Hg4SeTe3 (Cm) by SCAN (remark: doubtful: it includes the strain energy of another functional's geometry) → ΔEf -0.15 eV per atom
In2AlGaS2Te2 (C2) by PBEsol → ΔEf -0.28 eV per atom